Calculated properties

When a Ga atom (bonded to 4 O at 1.84 to 1.88 Å) in In-Ga-Zn oxide (amorphous, 4:2:3 metal atomic ratio) (defect-free, quenched sample 3) is calculated with DFT (r2SCAN) (remark: such values missed their lab check; a learned potential made the glass), the ⁷¹Ga quadrupole coupling C_Q (eQV_zz/h) is 17.8 MHz and the η (EFG) is 0.26.
We ran LAK on r²SCAN geometries on a Ga atom (bonded to 4 O; 3.54 Å from the defect) at interstitial H (charge -1; as a hydroxyl; nearest metals Zn at 2.5 Å, Ga at 2.5 Å, In at 2.7 Å, Ga at 2.8 Å and Ga at 2.8 Å) in In-Ga-Zn oxide (amorphous, 2:2:1 metal atomic ratio) (remark: such values missed their lab check; a learned potential made the glass; metals trap two of the electrons, and in HSE06 such forms are almost never as stable as charge +1) and found that its ⁷¹Ga quadrupole coupling C_Q (eQV_zz/h) is 22.7 MHz.
When a Ga atom (bonded to 4 O at 1.83 to 1.85 Å) in amorphous In-Ga mixed oxide with a molar In-to-Ga ratio of 2:1 (defect-free, quenched sample 1) is calculated with HSE06 on r²SCAN geometries (remark: such values missed their lab check; a learned potential made the glass), the ⁷¹Ga quadrupole coupling C_Q (eQV_zz/h) is -9.7 MHz.
We ran HSE06 on r²SCAN geometries on a Ga atom (bonded to 4 O at 1.83 to 1.90 Å) in low-density amorphous InGaZnO4 (4.75 g/cm³) (defect-free, quenched sample 4) (remark: such values missed their lab check; a learned potential made the glass) and found that its ⁷¹Ga quadrupole coupling C_Q (eQV_zz/h) is 20.1 MHz.
We ran HSE06 on r²SCAN geometries on a Ga atom (bonded to 4 O; 3.51 Å from the defect) at an O vacancy (charge +2; the missing O was bonded to 1 In and 3 Zn; nearest metals Zn at 2.2 Å, In at 2.3 Å, Zn at 2.5 Å, Zn at 2.5 Å and Zn at 3.4 Å) in In-Ga-Zn oxide (amorphous, 3:1:2 metal atomic ratio) (remark: such values missed their lab check; a learned potential made the glass) and found that its ⁷¹Ga quadrupole coupling C_Q (eQV_zz/h) is 13.0 MHz.
When a Ga atom (bonded to 5 O; 3.34 Å from the defect) at an O vacancy holding one H (charge +1; as H on metal; the missing O was bonded to 3 Ga; nearest metals Ga at 1.8 Å, Ga at 2.2 Å, Ga at 2.4 Å, Ga at 3.3 Å and Ga at 3.5 Å) in amorphous Ga-Zn oxide (Ga:Zn = 5:1) is calculated with HSE06 on r²SCAN geometries (remark: such values missed their lab check; a learned potential made the glass; the sign means little, as η is near 1), the ⁷¹Ga quadrupole coupling C_Q (eQV_zz/h) is 9.3 MHz.
We ran LAK on r²SCAN geometries on a Ga atom (bonded to 5 O; 3.97 Å from the defect) at an O vacancy (charge +2; the missing O was bonded to 3 Ga; nearest metals Ga at 2.1 Å, Ga at 2.1 Å, Ga at 2.3 Å, Ga at 2.7 Å and Ga at 3.1 Å) in Ga2O3 in the amorphous state (remark: such values missed their lab check; a learned potential made the glass) and found that its ⁷¹Ga quadrupole coupling C_Q (eQV_zz/h) is 27.7 MHz.
When a Ga atom (bonded to 4 O at 1.84 to 1.88 Å) in In-Ga-Zn oxide (amorphous, 5:1:6 metal atomic ratio) (defect-free, quenched sample 4) is calculated with r²SCAN with semicore states (remark: such values missed their lab check; a learned potential made the glass), the ⁷¹Ga quadrupole coupling C_Q (eQV_zz/h) is -13.9 MHz.